Calculated properties

Ru substituting for Hf in monoclinic hafnia (net magnetization 2 μB (q = +2), 3 μB (q = +1)) was studied in DD-r2SCAN (remark: a lower electronic state was found; such values missed their lab check), where its effective phonon energy (charge +2, along the +2/+1 configuration coordinate) equals 31 meV, its relaxation energy (charge +1, from the geometry of charge +2) equals 1.52 eV, its Huang Rhys factor (charge +1, from the geometry of charge +2) equals 56, its effective phonon energy (charge +1, along the +2/+1 configuration coordinate) equals 24 meV and its emission width at 0 K (electron capture at charge +2) equals 0.56 eV.